Calculated properties

HgCdSi2As4 (I-4) by HSEsol → volume 23.3 Å³ per atom
wurtzite-stannite Cu2S4SnZn by HSE06 → calculated min. direct gap 1.34 eV, ρ_calc 4.51 g cm⁻³, energy relative to competing phases 7 meV per atom; vs lab value: Cu2S4SnZn (kesterite, I-4): density 4.56 g/cm³